Computed values

DFT-r2SCAN run on YAl3N4 (Cm), interstitial Ru, an ordered alloy (remark: the guest may have taken a host atom's site) finished: d_NN(Ru–N) at q = +1 = 1.94 Å